NbWSe₃Te (space group P3m1) was studied in DFT (LDA), where its D(E) averaged from about 0.2 eV below to about 0.2 eV above EF equals 0.702 states/eV per atom.
WGeSi (space group I4mm) (+1.5% biaxial strain in the (100) plane) was studied in DFT-PBEsol, where its D(E) averaged from about 0.2 eV below to about 0.2 eV above EF equals 0.208 states/eV per atom, its ⟨vF⟩ equals 4.681 10⁵ m/s, its energy relative to the unstrained structure equals 8.861 meV/atom and its average in-plane stress (tensile positive) equals 6.428 GPa.